r²SCAN gives a neutral yttrium-on-copper antisite in Cu1 O1 Y3 [#63] (30 atoms/cell) a mean outward shift of the defect site's first shell of neighbours of 0.174 Å and a largest shift of a host atom of 0.195 Å.

r²SCAN gives a neutral niobium-on-titanium antisite in Nb1 Sn1 Ti1 V1 [#216] (32 atoms/cell) (remark: doubtful) a mean outward shift of the defect site's first shell of neighbours of 0.015 Å and a largest shift of a host atom of 0.023 Å.

r²SCAN gives a neutral indium-on-gallium antisite (site 1 of 2) in Ga1 In1 N2 [#9] (32 atoms/cell) a mean outward shift of the defect site's first shell of neighbours of 0.155 Å and a largest shift of a host atom of 0.175 Å.

r²SCAN+D3(BJ) gives a neutral tellurium-on-sulfur antisite (site 3 of 7) in S7 Ta2 Te1 W2 [#156] (36 atoms/cell) a mean outward shift of the defect site's first shell of neighbours of 0.131 Å and a largest shift of a host atom of 0.154 Å.

GGA-PBEsol gives a neutral gallium-on-iridium antisite (4-fold site) in Ca2 Ga4 Ir3 Zn1 [#115] (30 atoms/cell) a mean outward shift of the defect site's first shell of neighbours of 0.080 Å and a largest shift of a host atom of 0.100 Å.

r²SCAN predicts that a neutral phosphorus-site vacancy in Li1 P1 Sr1 [#194] (24 atoms/cell) has a mean outward shift of the defect site's first shell of neighbours of 0.018 Å and a largest shift of a host atom of 0.066 Å.

r²SCAN gives a neutral platinum-site vacancy (site 1 of 4) in Ge1 Pt9 Ti2 [#123] (24 atoms/cell) a mean outward shift of the defect site's first shell of neighbours of -0.035 Å and a largest shift of a host atom of 0.074 Å.

r²SCAN predicts that a neutral indium-on-aluminum antisite in Al1 B2 In1 P4 [#25] (32 atoms/cell) has a mean outward shift of the defect site's first shell of neighbours of 0.123 Å and a largest shift of a host atom of 0.125 Å.

r²SCAN predicts that a neutral aluminum-on-calcium antisite (next to 12 Al, 1 Ca and 3 Y) in Al8 Ca3 Y1 [#156] (36 atoms/cell) has a mean outward shift of the defect site's first shell of neighbours of -0.037 Å and a largest shift of a host atom of 0.123 Å.

r²SCAN predicts that a neutral Co-on-Ni antisite in RhCo2Ni [P4mm] (32-atom cell) has a mean outward shift of the defect site's first shell of neighbours of 0.004 Å and a largest shift of a host atom of 0.027 Å.

r²SCAN gives a neutral copper-on-tantalum antisite in Cu1 Ge2 Ta1 [#129] (32 atoms/cell) a mean outward shift of the defect site's first shell of neighbours of -0.009 Å and a largest shift of a host atom of 0.057 Å.

GGA-PBEsol predicts that a neutral indium-site vacancy in In1 Se4 Sn2 [#122] (28 atoms/cell) has a mean outward shift of the defect site's first shell of neighbours of 0.362 Å and a largest shift of a host atom of 0.476 Å.

r²SCAN predicts that a neutral hafnium-site vacancy in rutile HfO2 (24 atoms/cell) has a mean outward shift of the defect site's first shell of neighbours of 0.167 Å and a largest shift of a host atom of 0.174 Å.

r²SCAN gives a neutral arsenic-site vacancy (next to 3 Ga and 1 In) in As3 Ga4 In2 P3 [#1] (24 atoms/cell) a mean outward shift of the defect site's first shell of neighbours of -0.134 Å and a largest shift of a host atom of 0.951 Å.

r²SCAN+D3(BJ) predicts that a neutral zirconium-on-iodine antisite in Br2 I1 Zr1 [#38] (32 atoms/cell) has a mean outward shift of the defect site's first shell of neighbours of -0.081 Å and a largest shift of a host atom of 1.402 Å.

r²SCAN predicts that a neutral zinc-site vacancy in Cd2 Mg1 Se4 Zn1 [#111] (32 atoms/cell) has a mean outward shift of the defect site's first shell of neighbours of -0.049 Å and a largest shift of a host atom of 0.072 Å.